DFT results

1. Al<sub>3</sub>Pd<sub>2</sub>La [P6/mmm]: HSE near-Fermi-level density of states (DOS, window half-width ≈ 0.2 eV) 0.282 states/eV per atom